Simulation summary

When the gas-phase dissociation CrCp(NH2) → Cr(NH2) + Cp is calculated with r2SCAN-D4//ωB97X-D3(BJ) (remark: not checked against measurements), the bond dissociation energy D_0 is 3.37 eV.
We ran binary-encounter-Bethe (BEB) theory on G0W0 levels//ωB97X-D3(BJ) on gaseous SnF3Cl (name: chlorotrifluorotin) (remark: not checked against measurements) and found that its ⟨σ$_{ion}$ v⟩ for Maxwellian electrons at kT_e = 2 eV is 4.3e-17 m³/s, its ⟨σ$_{ion}$ v⟩ for Maxwellian electrons at kT_e = 3 eV is 6.4e-16 m³/s, its ⟨σ$_{ion}$ v⟩ for Maxwellian electrons at kT_e = 5 eV is 6.5e-15 m³/s and its ⟨σ$_{ion}$ v⟩ for Maxwellian electrons at kT_e = 10 eV is 4.6e-14 m³/s.
We ran HSE06 on r2SCAN geometries on an O atom (bonded to 3 In and 1 Ga; 2.61 Å from the defect) at an O vacancy (charge +2; the missing O was bonded to 3 In and 1 Ga; nearest metals In at 2.1 Å, Ga at 2.2 Å, In at 2.3 Å, In at 2.6 Å and Ga at 3.4 Å) in amorphous In-Ga oxide (In:Ga = 1:1) (remark: such values missed their lab check; a learned potential made the glass) and found that its oxygen-17 quadrupolar coupling C_Q is 2.48 MHz.
When the gas-phase dissociative electron attachment e⁻ + Y(allyl)3 → Y(allyl)2 + allyl⁻ is calculated with PBE0-D3(BJ)//ωB97X-D3(BJ) (remark: not checked against measurements), the thermodynamic threshold (T = 0 K) is 2.62 eV.
When an As vacancy near the interface of pseudomorphic In0.5Al0.5As on In0.5Ga0.5As(001) (6.6 Å into the In0.5Ga0.5As from interface 1, at a site bonded to 2 Ga + 2 In) is calculated with hybrid DFT (HSE06) (remark: one site in one model; not converged with the cell's size; this method missed its lab check), the disproportionation energy U_eff for 2 D^q → D^(q+1) + D^(q−1), q = 0 is -0.09 eV and the disproportionation energy U_eff for 2 D^q → D^(q+1) + D^(q−1), q = -1 is 0.48 eV.
We ran r2SCAN on HSE06 geometries on the N–Sc complex (NO–ScHf) in monoclinic hafnium oxide in #14 (charge +1, spin 1/2, on the O site with 3 Hf at a mean 2.08 Å, about C1 symmetry, nucleus: O with 3 Hf at 2.05 to 2.11 Å, 2.72 Å from the atom with the most spin) and found that its ¹⁷O quadrupole coupling constant is -0.78 MHz and its Voronoi spin population of the atom is 0.031 electrons.
When the Fe–N complex (Fe$_\text{Ga}$–N$_\text{i}$) in α-gallium nitride (charge 0, spin 2, about Cs symmetry, nucleus: Ga with 4 N at 1.93 to 1.96 Å, 3.18 Å from the atom with the most spin, mean of 2 alike) is calculated with PBEsol on HSE06 geometries (remark: the isotropic part lacks core polarization), the isotropic hyperfine parameter a(⁶⁹Ga) is 9.04 MHz and the axial hyperfine coupling constant b of ⁶⁹Ga (with A∥ = a + 2b) is 1.14 MHz.
When InAlP2 (P-4m2) with Ge on 3.12% of the Al sites (3.4×10²⁰ cm⁻³) (ordered alloy, periodic array of neutral dopants, at the undoped r2SCAN lattice, site symmetry -42m) is calculated with DFT (r2SCAN) (remark: not checked against measurements), the mean Ge nearest-neighbour bond length is 2.458 angstrom, the Ge off-centering distance is 0.00 angstrom, the M$_{tot}$ per dopant is 0.91 μ_B and the mean nearest-neighbour distance at the substitution site in the pristine host is 2.389 angstrom.